Crystal	System	Method	Remark	Result
reaction Cu(P(CH3)3)(acac)* → Cu(P(CH3)3)* + acac* on Al-terminated θ-CuAl2(001) precovered with 10.9 Al per nm²	1.83 nm² cell, acac: acetylacetonate	optB88-vdW//rev-vdW-DF2	the same calculation in rev-vdW-DF2 missed its lab check on clean surfaces' barriers; the surface itself rearranges; the layer rearranges into a higher form than its reference, and a lower one may exist; the saddle has no imaginary mode on a rigid slab; an earlier saddle may be higher; the top lies below the separated reactants or products	E_a,rev (from separately adsorbed products) 1.41 eV
solid Os(C16H20) (C16H20 has SMILES CC(C)(c1ccc[cH-]1)C(C)(C)c1ccc[cH-]1)	molecular crystal, space group P21/c, 12 formula units per primitive cell, hypothetical packing copied from the Ru analogue	rev-vdW-DF2	this method missed its lab check on differences between like compounds; this functional's sublimation energies depend on the pseudopotentials	electronic energy change on sublimation (no vibrational terms) 114.5 kJ/mol; ΔH_sub(298 K) estimated as ΔE_static − 2RT 109.5 kJ/mol; intermolecular cohesive energy (molecules fixed in their crystal conformation) 116.0 kJ/mol; ΔE_intra (crystal conformation → relaxed gas-phase conformation) -1.5 kJ/mol
Ge(100)-(2×1), with one OH and one H on each dimer, and every OH on the same side of the row	band of the antisymmetric Si-C stretch of CH3 bonded to Si (mixed with the rock of CH3 bonded to Si; one mode per cell) at the reacting site after the step O-H* + SiMe3(NMe2) → O-SiMe3* + HNMe2, 1.3 nm² cell	r2SCAN+rVV10	the product may have lower forms	mean internuclear distance r of the bonds taking part in the stretch 1.862 Å; bond-parallel Cartesian force constant k_∥ between the two bonded atoms 15.0 eV/Å²; band composition (share of the assigned motion) 50 %
gaseous SeCl(NiPr2)	name: chloro(diisopropylamido)selenium	binary-encounter-Bethe (BEB) theory on G0W0 levels//ωB97X-D3(BJ)	not checked against measurements	electron energy at the peak of the ionisation cross section 70 eV
the reaction Ru(CH2CHCHCH2)(PhEt)* → Ru(cyclo[C(CHCH3)CHCHCHCHCH])(CH2CHCHCH2)* + H* on Ru(0001) precovered with 7.5 O per nm²	1.59 nm² cell, PhEt: ethylbenzene	harmonic transition-state theory on r2SCAN+rVV10//rev-vdW-DF2	the same calculation in rev-vdW-DF2 missed its lab check on clean surfaces' barriers; may be too fast, as any rise to the separated fragments isn't counted	log10 γ (reaction probability per gas-phase collision with the surface, no blocking by the layer, 300 °C) 0.0
one Rh atom filling a monovacancy 2.5 Å beneath the Mo(111) surface	-	rev-vdW-DF2	-	z(Rh) − z(top atoms of clean surface) -2.53 Å; off-site displacement of Rh 0.08 Å; Rh–Mo nearest-neighbour distance 2.59 Å; Rh Bader charge -0.79 e; maximum host-atom displacement 0.06 Å
Ti_i in amorphous SiO2	charge +1, Fermi level at mid-gap, mean over cells' lowest sites	DD-PBE0 on r2SCAN geometries	not checked against measurements; a learned potential made the glass	E_sol (ref. free Ti atom) -3.87 eV
rutile SnO2	Ga(Sn)-Zn(Sn) pair, charge -2, spin 1/2, about Cs symmetry, nucleus: Sn with 6 O at 2.06 to 2.07 Å, 4.82 Å from the atom with the most spin, mean of 2 alike	PBEsol on HSE06 geometries	-	net spin within the atom's Voronoi cell 0.000 electrons